DFT results

## Pr4Mn2As5 [P-3m1]
r2SCAN meta-GGA results
band centre from the Fermi level (filled shells, As 4p): -2.84 eV

## tetragonal Pt2Ga2Bi [I4/mmm, No. 139]
r2SCAN meta-GGA results
band centre from the Fermi level (filled shells, Bi 6s): -10.73 eV
electrons per atom (filled shells, Bi 6p): 3.0
band centre from the Fermi level (filled shells, Bi 6p): -3.36 eV

## tetragonal U5Re3C8 [P4/mbm, No. 127]
r2SCAN meta-GGA results
band centre from the Fermi level (filled shells, C 2p): -3.53 eV

## monoclinic CrSb2Se4 [C2/m, No. 12]
r2SCAN+rVV10 results
band centre from the Fermi level (filled shells, Se 4p): -3.93 eV

## orthorhombic Hf2AsPS2 [Imm2, No. 44]
r2SCAN meta-GGA results
band centre from the Fermi level (filled shells, P 3p): -3.22 eV
electrons per atom (filled shells, S 3p): 4.6
band centre from the Fermi level (filled shells, S 3p): -3.63 eV

## monoclinic TlCuSnTe3 [P21/m, No. 11]
r2SCAN+rVV10 results
band centre from the Fermi level (filled shells, Sn 5s): -7.46 eV
electrons per atom (filled shells, Sn 5p): 2.2
electrons per atom (filled shells, Te 5s): 1.8
band centre from the Fermi level (filled shells, Te 5s): -11.16 eV
electrons per atom (filled shells, Te 5p): 4.4
band centre from the Fermi level (filled shells, Te 5p): -2.58 eV

## La6Bi2Sb3Te [C2/m]
r2SCAN+rVV10 results
band centre from the Fermi level (filled shells, Bi 6p): -2.03 eV
electrons per atom (filled shells, Sb 5s): 1.5
band centre from the Fermi level (filled shells, Sb 5s): -9.05 eV
electrons per atom (filled shells, Sb 5p): 3.8
band centre from the Fermi level (filled shells, Sb 5p): -2.24 eV
electrons per atom (filled shells, Te 5s): 1.6

## orthorhombic Hg2TlBr [Cmcm, No. 63]
r2SCAN+rVV10 results
band centre from the Fermi level (filled shells, Br 4p): -3.22 eV